AgYO2 (R-3m) was studied in DFT-PBEsol, where its formation energy equals -2.16 eV/atom.

Hf3SnO8 (I-42m) was studied in DFT-PBE, where its volume equals 11.4 Å³/atom.

Within MACE-MPA-0 (machine-learned potential), GeBiSbSe4 (I-4m2) is found to have a volume of 27.2 Å³/atom.

Within r²SCAN+D4, a sheet of AlIn4GaS6 (remark: doubtful) is found to have an ionization potential of 6.45 eV.

Within DFT-PBE, LaO (Fm-3m) (on the lattice of NdO) (remark: without LO-TO splitting) is found to have a highest zone-center phonon of 373 cm-1.

Within optB88-vdW, ThHg2 (P6_3/mmc) (-3.6% biaxial strain in the (10-10) plane, other dimensions held) is found to have a density of states within about 0.2 eV of the Fermi level of 0.513 states/eV per atom.

Within PBE+U, Mn5CdO8 (F222) is found to have a lattice constant a of 8.304 Å, a lattice constant b of 8.387 Å and a lattice constant c of 9.806 Å.

Ge2ZrTiO6 (I4mm) was studied in DFT-r2SCAN, where its formation energy equals -2.35 eV/atom.

Within r²SCAN+D3(BJ), BrF3 (Cmc2_1) (+1% biaxial strain in the (001) plane, other dimensions held) is found to have a hole mass (harmonic mean over directions) of 2.155 m_e.

Within SCAN, CrAl3O6 (R3) is found to have a largest spin moment on one atom of 2.836 μB.

Within HSE06@PBE, MgHgZn2S4 (P3m1) (+1.2% biaxial strain in the (0001) plane) is found to have a calculated smallest direct gap of 1.873 eV.

Ta3VS10 (P4mm) (at 4 GPa) was studied in revPBE, where its magnetic moment equals 0.03 μB/atom.

Within SCAN, H2Mg2SiO5 (Imm2) is found to have an electron effective mass of 0.47 m_e.

A 2D form of Bi2In2SeTe5 was studied in DFT-HSE06 (remark: doubtful), where its electron affinity equals 4.39 eV.

Within DFT-PBE, W2GeSiO8 (Pmmm) is found to have a formation energy of -1.83 eV/atom.

zincblende SiGe (F-43m) (+2.4% biaxial strain in the (110) plane, other dimensions held) was studied in DFT-HSE06, where its calculated smallest direct gap equals 1.494 eV.